First-principles data

Sc8Zr2ZnHg [I4/mmm], -2% uniaxial strain along [110]
functional: PBEsol
lowest zone-centre optic mode frequency (negative when imaginary): 60.11 cm-1

BaSrNb2O6 [Fm-3m], at 7.5 GPa
functional: AM05
lowest zone-centre optic mode frequency (negative when imaginary): 82.57 cm-1

cubic CdPtV6 [Pm-3]
functional: MACE-MPA-0 (machine-learned potential)
lowest zone-centre optic mode frequency (negative when imaginary): 66.43 cm-1

trigonal CMoN5Ti5 [P3m1]
functional: PBEsol
lowest zone-centre optic mode frequency (negative when imaginary): 110.1 cm-1